Computed values

| crystal | space group | case | method | remark | result | lab value |
|---|---|---|---|---|---|---|
| Sn3SiGe4 | P-43m | -1.2% biaxial strain in the (001) plane | optB88-vdW | - | density of states N(E) averaged over approximately E_F ± 0.2 eV 0.015 states/eV per atom | - |
| cubic Zn2HfO4 | Fd-3m, No. 227 | - | SevenNet-0+D3(BJ) (machine-learned potential) | - | frequency of the lowest Γ-point optical mode (negative values denote imaginary frequencies) 104.8 1/cm | - |
| monoclinic SnSi5C6 | Cm, No. 8 | -1.2% (001) biaxial strain | MACE-MPA-0 (machine-learned potential) | - | cell volume per atom 11 A^3/atom | - |
| NbReS4 | - | ultrathin sheet | DFT (r2SCAN) | doubtful: the k-points may have missed a band edge, or a crossing of bands | CBM effective mass 0.87 m₀ | - |
| tetragonal rutile stannic oxide | - | -2% (110) biaxial strain | DFT (r2SCAN) | - | a-axis length 4.732 angstrom; cell length c 3.137 angstrom; ρ 7.130 g/cm^3; average nearest-neighbour interatomic distance 2.030 angstrom; d_min(Sn–first shell) 2.014 angstrom; maximum first-shell Sn–neighbour separation r_max 2.066 angstrom | unstrained SnO2 (P42/mnm): density = 6.99 g/cm³; unstrained SnO2 (rutile, P42/mnm): a = 4.737, c = 3.186 Å (low temperature) |
| tetragonal Li4MoO4 | I4/m, No. 87 | - | PET-OMat-S (machine-learned potential) | - | G_H 33.84 GPa; VRH-averaged elastic modulus E 88.11 GPa; elastic modulus C11 122.1 GPa; elastic modulus C12 65.19 GPa; elastic modulus C13 53.67 GPa; elastic modulus C33 90.15 GPa | - |
| monoclinic In3AuSn | Cm, No. 8 | ε_[010] = -3%, uniaxial | DFT (PBE) | - | density of states N(E) averaged over approximately E_F ± 0.2 eV 0.437 states/eV per atom; strain energy E_s 0.720 meV/atom; σ (uniaxial, tension positive) -0.208 GPa | - |
| monoclinic ordered In0.25Ga0.25Al0.5As0.25P0.5Sb0.25 | Pm, No. 6 | under +1.5% shear between [001] and [010] | WC | doubtful: the gap is so narrow that the bands may be inverted | CBM effective mass 0.12 m₀ | - |
| orthorhombic NbCd | Pmma, No. 51 | +0.5% (001) biaxial strain | DFT (r2SCAN) | - | a-axis length 4.879 angstrom; cell parameter along the b axis 2.899 angstrom; cell length c 5.423 angstrom; ρ 8.890 g/cm^3; average nearest-neighbour interatomic distance 2.824 angstrom; d_min(Cd–first shell) 2.868 angstrom | - |
| α-lithium nitride | - | +1% (0001) biaxial strain | DFT (r2SCAN) | without LO-TO splitting | highest Γ-point phonon frequency 685 1/cm | - |
| Sr3CrN3 | P63/m | +2% uniaxial strain along [0001] | SevenNet-l3i5 (machine-learned potential) | - | cell volume per atom 21 A^3/atom | - |
| L12 AlPt3 | - | - | optB88-vdW | - | frequency of the lowest Γ-point optical mode (negative values denote imaginary frequencies) 89.49 1/cm | - |
| Bi2Se2Te | - | ultrathin sheet | revPBE | - | hole eff. mass (directional harmonic avg.) 0.719 m₀ | - |
| tetragonal ordered Rb0.5K0.5PbCl3 | P4/mmm, No. 123 | - | MACE-MPA-0 (machine-learned potential) | without LO-TO splitting | highest Γ-point phonon frequency 262 1/cm | - |
| hexagonal vanadium diboride | - | -3% (0001) biaxial strain | BLYP | without LO-TO splitting | highest Γ-point phonon frequency 988 1/cm | - |
| orthorhombic Rh2Co4Ni | Imm2, No. 44 | -1.6% (100) biaxial strain | DFT (PBE) | - | density of states N(E) averaged over approximately E_F ± 0.2 eV 1.318 states/eV per atom; degree of spin polarisation around E_F -32.48 %; highest spin moment of any atom 1.799 μB; strain energy E_s 8.035 meV/atom; direction-averaged in-plane stress σ_ip (positive for tension) -6.835 GPa | - |
| monoclinic TaNb2AsO10 | Pm, No. 6 | -3% strain along the [010] axis, no transverse cell relaxation | DFT-LDA | doubtful: the gap is so narrow that the bands may be inverted | hole eff. mass (directional harmonic avg.) 1.633 m₀ | - |
| monoclinic Pd2CoNiO4 | P2/m, No. 10 | ε_[001] = -1.5%, uniaxial | DFT (PBEsol) | - | density of states N(E) averaged over approximately E_F ± 0.2 eV 0.524 states/eV per atom; degree of spin polarisation around E_F 51.20 %; highest spin moment of any atom 0.606 μB; strain energy E_s 2.426 meV/atom; σ (uniaxial, tension positive) -4.850 GPa | - |
| monoclinic ordered InTe0.25Se0.375S0.375 | Pm, No. 6 | - | PBE+D3(BJ) | - | a-axis length 6.969 angstrom; cell parameter along the b axis 4.041 angstrom; cell length c 16.78 angstrom; ρ 5.296 g/cm^3; average nearest-neighbour interatomic distance 2.614 angstrom; lattice angle β of the conventional cell 90.64 degrees | - |
| AlCo | Pm-3m | on the lattice of TiCo | PW91 | - | density of states N(E) averaged over approximately E_F ± 0.2 eV 0.513 states/eV per atom; ⟨v_F⟩ 2.559 10⁵ m/s; highest spin moment of any atom 0.000 μB | - |
| MgHfTi2 | Pmm2 | at 8 GPa | MACE-MPA-0 (machine-learned potential) | - | cell volume per atom 18 A^3/atom | - |
| orthorhombic Ru2CoCu | Pmmm, No. 47 | -3% (001) biaxial strain | MACE-MPA-0 (machine-learned potential) | - | strain energy E_s 26.16 meV/atom; direction-averaged in-plane stress σ_ip (positive for tension) -10.93 GPa | - |
| RhCuAl4 | P4/mmm | - | PW91 | - | density of states N(E) averaged over approximately E_F ± 0.2 eV 0.454 states/eV per atom | - |
| monoclinic PtNiGeSi | P2_1, No. 4 | - | PET-OMat-S (machine-learned potential) | - | frequency of the lowest Γ-point optical mode (negative values denote imaginary frequencies) 56.38 1/cm | - |